{"formula": "Ga2Al3AsSb4(11-20) slab", "sg": "R3m", "case": "6.4 Å film", "xc": "GGA-PBEsol", "E_surf [J/m²]": 0.6}
{"formula": "NbSiC2(11-20) slab", "sg": "R3m", "case": "6.4 Å film", "xc": "optB88-vdW", "remark": "doubtful: it includes the strain energy of another functional's geometry", "E_surf [J/m²]": 1.9}
{"formula": "cubic HgTe(110) slab", "sg": "F-43m", "case": "13.8 Å film", "xc": "Stillinger-Weber (force field)", "E_surf [J/m²]": 0.4}
{"formula": "ordered Sb2Se0.5Te2.5(010) slab", "sg": "C2/m", "case": "8.5 Å film", "xc": "MS2", "remark": "doubtful: it includes the strain energy of another functional's geometry", "E_surf [J/m²]": 0.3}
{"formula": "GaAlPSb(11-20) slab", "sg": "P3m1", "case": "8.2 Å film", "xc": "GGA-PBEsol", "E_surf [J/m²]": 0.5}
{"formula": "face-centered cubic Au(001) slab", "case": "4.2 Å film", "xc": "EAM (force field)", "E_surf [J/m²]": 1.5, "measured": "Au (Fm-3m): mean surface energy 1.41 J/m² (near melting point)"}
{"formula": "Al4P2AsSb(11-20) slab", "sg": "R3m", "case": "4.1 Å film", "xc": "PET-OMat-S (machine-learned potential)", "E_surf [J/m²]": 0.5}
{"formula": "CoNi3(100) slab", "sg": "I4/mmm", "case": "5.2 Å film", "xc": "MEAM (force field)", "E_surf [J/m²]": 1.9}
{"formula": "Hf6CN5(100) slab", "sg": "C2/m", "case": "20.3 Å film", "xc": "GGA-PBEsol", "E_surf [J/m²]": 1.6}
{"formula": "w-BN(11-20) slab", "sg": "P63mc", "case": "5.1 Å film", "xc": "GGA-PBEsol", "E_surf [J/m²]": 2.5}
{"formula": "TlSbTe2(11-20) slab", "sg": "R-3m", "case": "9.0 Å film", "xc": "GGA-PBE", "E_surf [J/m²]": 0.2}
{"formula": "ZrTi2NbN4(11-20) slab", "sg": "R3m", "case": "6.1 Å film", "xc": "MACE-MPA-0 (machine-learned potential)", "E_surf [J/m²]": 2.2}